Task: estimate the PBEsol result for a (110)-cut slab of SrCd (about 11 Å thick, with Ba for the outermost Sr).
Answer: density of states within about 0.2 eV of the Fermi level 1.013 states/eV per atom

Task: estimate the BLYP result for the (10-10) surface of hcp Pd (space group P63/mmc) (19.2 Å film) (remark: doubtful).
Answer: density of states within about 0.2 eV of the Fermi level 1.893 states/eV per atom

Q: What does PBEsol give for the (001) face of Co2Cu3 (space group Immm, No. 71) (18.9 Å film)?
A: The density of states within about 0.2 eV of the Fermi level is 0.957 states/eV per atom, the spin polarisation near the Fermi level is -65.03 % and the largest spin moment on one atom is 1.744 μB.

Task: estimate the optB88-vdW result for the (0001) face of TaGeSi (space group P3212, No. 153) (11.1 Å film).
Answer: density of states within about 0.2 eV of the Fermi level 0.685 states/eV per atom

Q: What does PBEsol give for the (110) surface of B20 PtAl (space group P213) (3.4 Å film)?
A: The density of states within about 0.2 eV of the Fermi level is 0.597 states/eV per atom.

Task: estimate the LDA result for C40 TaSi2.
Answer: density of states within about 0.2 eV of the Fermi level 0.368 states/eV per atom

Q: What does PBEsol give for the (110) surface of rock-salt TiN (space group Fm-3m) (8.9 Å film)?
A: The density of states within about 0.2 eV of the Fermi level is 0.385 states/eV per atom.

Task: estimate the optB88-vdW result for AlB2-type YB2.
Answer: density of states within about 0.2 eV of the Fermi level 0.317 states/eV per atom and mean Fermi velocity 6.065 10⁵ m/s